DFT results

With DFT-PBEsol, we obtain for the (101̄0) facet of wurtzite aluminum antimonide (7.5 Å thick film) an avg. NN distance r_NN of 2.632 Å, a separation of the film's two opposite outermost atomic planes of 5.616 Å and a minimum atomic pair distance r_min of 2.593 Å.

Calculations on stage-2 lithiated graphite (LiC₁₂) with DFT-r2SCAN (remark: doubtful: it includes the strain energy of another functional's geometry) yield a ΔH_f of -0.1 eV per atom.

With RPBE, we obtain for the (112̄0) facet of trigonal YAl₂Si₂ in P3̄m1, No. 164 (10.4 Å thick film) a calculated VBM–CBM gap of 0.0 eV. When bulk YAl2Si2 (CaAl2Si2 type, P-3m1) is measured, the band gap is 0 eV (a metal, no gap).

Calculations on the (110) surface of SrAg2 in Imma (6.0 Å film) with DFT-r2SCAN yield a calculated VBM–CBM gap of 0.0 eV.

With DFT-PBE, we obtain for hexagonal HfVN₂ in P6̄m2, No. 187 a ΔH_f of -1.2 eV per atom.

Calculations on the (101̄0) facet of hexagonal CaAgP in P6̄2m, No. 189 (6.0 Å thick film) with DFT-PBEsol yield a calculated VBM–CBM gap of 0.0 eV.

With DFT-r2SCAN, we obtain for tetragonal TiZrSi₂O₈ in I4̄, No. 82 a calculated VBM–CBM gap of 2.8 eV.

With DFT-PBEsol, we obtain for Sb incorporated on the Bi sublattice in NiAs-type nickel bismuthide (12.5% Sb-doped) a near-Fermi-level density of states (DOS, window half-width ≈ 0.4 eV) of 0.616 states/eV per atom.